Simulation summary

hydroxylated monoclinic HfO₂(-111) surface (2.3 terminal OH/nm², 2.3 bridging OH/nm²), N atom (bonded to 2 C and Si) of intact adsorbed SiH2(NMe2)2, 0.76 nm⁻² coverage by HSE06 ΔSCF on r2SCAN+rVV10 geometries (remark: its lab check passed, but had no case like this; a bond of the surface opens) -> EB(N 1s) (adsorbate-free surface E_vac = 0, calibrated to one experimental line) 403.34 eV
amorphous Al₂O₃ surface at a coverage of 7.2 OH per nm², N atom (in C16H41HfN4; bonded to 2 C and Hf; one of 3 alike) of reacted Hf(NEt2)4 (turned into C16H41HfN4 (with H from the slab, on O)), 0.45 nm⁻² coverage by PBEsol ΔSCF on r2SCAN+rVV10 geometries (remark: its lab check passed, but had no case like this; one small patch, and a learned potential made the glass; the surface is metastable, as it has a lower form; other products may be lower) -> EB(N 1s) (adsorbate-free surface E_vac = 0, calibrated to one experimental line) 402.41 eV
amorphous InGaZnO₄ surface at a coverage of 6.9 OH per nm², N atom (in C6H16HfN2; bonded to 2 C and Hf, and to Ga of the surface) of the adsorbed product of the step O-H* + O-Hf(NEtMe)3* → (O)2Hf(NEtMe)2* + HNEtMe (earlier: Hf(NEtMe)4 binds at O-H and loses NEtMe as HNEtMe), 0.86 nm⁻² coverage by r2SCAN ΔSCF on r2SCAN+rVV10 geometries (remark: its lab check passed, but had no case like this; one small patch, and a learned potential made the glass; the surface is metastable, as it has a lower form; the product may have lower forms) -> EB(N 1s) (adsorbate-free surface E_vac = 0, calibrated to one experimental line) 403.81 eV
clean β-Si₃N₄(0001) slab, surface N atom (bonded to 2 Si, and to Ti of the adsorbate; 0.3 Å below the adsorbate-free surface's top heavy atom; N-Si 1.70 to 1.75 Å, N-adsorbate Ti 2.13 Å; one of 2 alike) beside reacted Ti(NMe2)4 (split into C6H18N3Ti (on N and Si) and C2H6N (on Si)), 0.67 nm⁻² coverage by HSE06 ΔSCF on r2SCAN+rVV10 geometries (remark: its lab check passed, but had no case like this; the surface is metastable, as it has a lower form; other products may be lower) -> EB(N 1s) (adsorbate-free surface E_vac = 0, calibrated to one experimental line) 402.19 eV, N 1s core-level shift with respect to the substrate line -0.47 eV
dimerized (100) surface of Si₀.₅Ge₀.₅ with (2×1) periodicity and one hydrogen atom adsorbed on each dimer atom, N atom (in C6H18N3Sn; bonded to 2 C and Sn; one of 3 alike) of the adsorbed product of the step Si-H* + Sn(NMe2)4 → Si-Sn(NMe2)3* + HNMe2, 0.82 nm⁻² coverage by PBEsol ΔSCF on r2SCAN+rVV10 geometries (remark: its lab check passed, but had no case like this; one random arrangement of the alloy; the product may have lower forms) -> EB(N 1s) (adsorbate-free surface E_vac = 0, calibrated to one experimental line) 402.18 eV
bare (100) face of TiN, N atom (in C4H12HfN2; bonded to 2 C and Hf) of the adsorbed product of the step Hf(NMe2)3* → Hf(NMe2)2* + NMe2* (earlier: Hf(NMe2)4 dissociates at its bond to NMe2), 0.86 nm⁻² coverage by RPBE ΔSCF on r2SCAN+rVV10 geometries (remark: its lab check passed, but had no case like this; the program warned about the relaxation's electronic state; the product may have lower forms; the hole is probably overscreened in this small cell) -> N 1s core-level binding energy (CLBE, Fermi-level reference, aligned to one measured peak) 398.47 eV, N 1s core-level shift with respect to the substrate line 1.25 eV
hydroxylated hexagonal La2O3(0001), with 10.0 OH per nm², N atom (in C7H12HfNO; bonded to 2 C and Hf, and to La of the surface) of the adsorbed product of the step O-Hf(C5H5)(NMe2)2* + H2O → O-Hf(C5H5)(NMe2)(OH)* + HNMe2 (earlier: HfCp(NMe2)3 binds at O-H and loses NMe2 as HNMe2), coverage 0.83 per nm² by HSE06 ΔSCF on r2SCAN+rVV10 geometries (remark: its lab check passed, but had no case like this; one of several forms of this termination; the surface is metastable, as it has a lower form; the product may have lower forms; a little less sure, as it converged slowly) -> EB(N 1s) (adsorbate-free surface E_vac = 0, calibrated to one experimental line) 401.34 eV
amorphous SiO₂ surface at a coverage of 4.1 OH per nm², N atom (in a molecule with no bond to the surface; bonded to 2 H and C; accepting an H bond from O, donating an H bond to O) of intact adsorbed MeNH2, 0.69 nm⁻² coverage by PBEsol ΔSCF on r2SCAN+rVV10 geometries (remark: its lab check passed, but had no case like this; one small patch, and a learned potential made the glass; the surface is metastable, as it has a lower form) -> EB(N 1s) (adsorbate-free surface E_vac = 0, calibrated to one experimental line) 405.45 eV
amorphous Ta₂O₅ surface at a coverage of 4.7 OH per nm², N atom (in C9H24N3Zr; bonded to 2 C and Zr; N-C 1.45 Å, N-Zr 2.03 Å; one of 2 alike) of the adsorbed product of the step O-H* + Zr(NEtMe)4 → O-Zr(NEtMe)3* + HNEtMe, 0.79 nm⁻² coverage by PBEsol ΔSCF on r2SCAN+rVV10 geometries (remark: its lab check passed, but had no case like this; one small patch, and a learned potential made the glass; the surface is metastable, as it has a lower form; the product may have lower forms) -> EB(N 1s) (adsorbate-free surface E_vac = 0, calibrated to one experimental line) 402.49 eV
bare C54-TiSi2(001), N atom (bonded to 2 C and Ta; N-C 1.45 Å, N-Ta 1.98 Å) of intact adsorbed Ta(NMe2)5, coverage 0.64 per nm² by PBEsol ΔSCF on r2SCAN+rVV10 geometries (remark: its lab check passed, but had no case like this; the thin slab distorts; the surface is metastable, as it has a lower form; at best metastable, as a reacted form is lower; the hole is probably overscreened in this small cell; a charge-transfer final state, so the main line may lie higher) -> N 1s core-level binding energy (CLBE, Fermi-level reference, aligned to one measured peak) 399.49 eV
clean (0001) surface of titanium, N atom (in C5H14NSi; bonded to 2 C and Si, and to Ti of the surface) of reacted SiMe3(NMe2) (split into C5H14NSi (on Ti) and H (on Ti)), 0.84 nm⁻² coverage by PBEsol ΔSCF on r2SCAN+rVV10 geometries (remark: its lab check passed, but had no case like this; other products may be lower) -> N 1s core-level binding energy (CLBE, Fermi-level reference, aligned to one measured peak) 399.55 eV
bare (10-10) face of GaN, N atom (bonded to N and O) of intact adsorbed N2O, 1.01 nm⁻² coverage by PBEsol ΔSCF on r2SCAN+rVV10 geometries (remark: its lab check passed, but had no case like this; less sure, as electrons probably drifted into a level that the hole pulls down) -> EB(N 1s) (adsorbate-free surface E_vac = 0, calibrated to one experimental line) 405.44 eV, N 1s core-level shift with respect to the substrate line 3.36 eV